Computed values

Q: What does RPBE on r2SCAN+rVV10 geometries give for the Mo(110)/w-Al0.67Sc0.33N(0001)/Mo(110) capacitor in short circuit (8 cation planes thick, ordered alloy with zigzag chains of the rarer cation, bcc Mo strained to fit the film, abrupt single-domain model, with 1/3 N removed and 1/3 O added for each outermost cation at its top interface, polarized away from the top interface) (remark: not checked against measurements; includes any change in the interface's reconstruction)?
A: The energy change from the stoichiometric interface (relative to N2 and O2 at 0 K, uncorrected) is -2.64 eV per N replaced.

Q: What does PBEsol with a finer k-mesh on r2SCAN+rVV10 geometries give for the Pt(111)/w-AlN(0001)/Pt(111) capacitor in short circuit (8 cation planes thick, fcc Pt strained to fit the film, abrupt single-domain model, with 1 N removed and 1 O added for each outermost cation at its top interface, polarized away from the top interface) (remark: not checked against measurements; an electrode reconstructed; an electrode reconstructed in the reference capacitor; includes any change in the interface's reconstruction)?
A: The energy change from the stoichiometric interface (relative to N2 and O2 at 0 K, uncorrected) is -2.99 eV per N replaced.